Computed values

| formula | space group | theory | magnetic moment [μB/atom] |
|---|---|---|---|
| Ag₂Pt₅Pd | I4/mmm | r2SCAN meta-GGA | 0.12 |
| Cu₂Co₇Y₃ | R3̄m | r2SCAN meta-GGA | 0.73 |